Calculated properties

formula	system	method	remark	quadrupole coupling C_Q of ²H [MHz]	field-gradient asymmetry η
a-InGaZnO4 at a low density of 5.53 g/cm³	H atom (of a hydroxyl; nearest O at 0.984 and 1.82 Å; its O has Ga at 1.87 Å (which has 3 O), In at 2.18 Å (5 O)) at an O vacancy holding two H (charge +2; as one H on metal and a hydroxyl; the missing O was bonded to 3 In and 1 Ga; nearest metals Ga at 1.9 Å, In at 2.3 Å, In at 2.4 Å, In at 2.6 Å and In at 3.5 Å)	r2SCAN	such values missed their lab check, which had only other elements; a learned potential made the glass; includes a lasting rearrangement of the glass	0.237	0.10